Calculated properties

Compound  System  Functional  Remark  Oxygen K-edge photoabsorption onset (defined by σ reaching 0.25 Mb) [eV]  Intensity-weighted mean energy of the O K-edge absorption (528–548 eV) [eV]  Energy position of peak 1 of 4 in the O K-edge X-ray absorption near-edge structure [eV]  hν at the 2nd of 4 O K-edge absorption maxima [eV]  Energy of the 3rd of 4 absorption maxima at the oxygen K edge [eV]  Energy position of peak 4 of 4 in the O K-edge X-ray absorption near-edge structure [eV]
amorphous InGaZnO4 of low density (5.53 g/cm³)  O atom (neighbours Ga at 1.82 Å (which has 4 O), Zn at 1.99 Å (4 O), In at 2.10 Å (5 O)), defect-free, quenched sample 2, 1 eV broadening, energy scale calibrated to ZnO's measured peak  LAK with a full core hole on r2SCAN geometries  such values missed their lab check; a learned potential made the glass  531.53  538.54  533.9  535.8  539.3  545.7